Within PBEsol ΔSCF on r2SCAN+rVV10 geometries, a Cl atom (bonded to Hf, and to Hf of the surface; accepting an H bond from O) of intact adsorbed HfCl4 on hydroxylated monoclinic HfO2(001), with 7.6 bridging OH per nm² (coverage 0.95 per nm²) (remark: not checked against measurements; partly dissociated, with a bond stretched by over 18%) is found to have a Cl 2p3/2 core-electron binding energy shift (ΔCEBE) relative to Cl bound to Hf in an isolated HfCl4 molecule of -2.24 eV.